B3LYP-D4/C-PCM with 12 explicit outer waters gives [Co(C2H6O2)(H2O)4]²⁺(aq) (octahedral, quartet, ligand bound by 2 alcohol OH, protonated at coordinated alcohol O ×2; ligand, in any protonation state: ethylene glycol) (remark: a structure keeps a stray imaginary mode) a mean bond length from Co to the ligand's alcohol OH of 2.155 Å, a mean Co–O(water) bond distance of 2.131 Å, a hydrogen-bond number NHB (donor: solute, acceptor: outer waters) of 10 and a number of H-bonds accepted from outer-shell waters of 5.